Computed values

V3Mo3Sn2 in #155 | DFT-LDA | D(E) averaged from about 0.2 eV below to about 0.2 eV above E_F: 0.462 states/eV per atom